Calculated properties

Crystal; Symmetry; Method; Formation energy per atom [eV per atom]
CaSc2O4; Pnma, #62; r2SCAN meta-GGA; -3.69
HfOF2; P4/mmm, #123; HSE06 hybrid DFT; -3.70
Ti2Os3Si; P-3m1, #164; r2SCAN meta-GGA; -0.74
Cs3Lu3Hf2S10; Cm; r²SCAN+rVV10; -2.07
InThTe; P4/nmm, #129; r2SCAN meta-GGA; -0.96
Y2SI2; P-3m1, #164; DFT-LDA; -1.77
NdCdOBr3; P-3m1; r²SCAN+rVV10; -2.09
Ge4Ir6As4S9; Cmc21; DFT (PBEsol); -0.57
LaSBr; Pnma; r2SCAN meta-GGA; -2.43
K2Ir4BP3; P4mm, #99; r2SCAN meta-GGA; -0.62
AuRhO2; P63/mmc; r2SCAN meta-GGA; -0.66
NaLi3Ba2As3; P-62m; r²SCAN+rVV10; -0.88